DFT results

| Formula | Case | Functional | Remark | Interatomic distance of the closest molecule–surface hydrogen–hydrogen pair [angstrom] | Height of the precursor's Ru relative to the undisturbed layer's topmost non-H atom [angstrom] | q_Bader of the adsorbed molecule [e] |
|---|---|---|---|---|---|---|
| methylated a-SiO2 slab modeling SiOCH, bearing 2.8 Si-CH3 groups and 1.4 OH groups per nm² | dicarbonyl(cyclopentadienyl)(ethyl)ruthenium adsorbed on a full inhibitor layer of bis(dimethylamino)dimethylsilane (bound by SiMe2(NMe2)2 + H* → SiC4H12N* + C2H7N; 0.7 per nm²), supercell area of 1.45 nm² | r²SCAN+rVV10 | one patch of a glass that a learned potential made; the slab may have a lower form | 2.21 | 0.5 | 0.00 |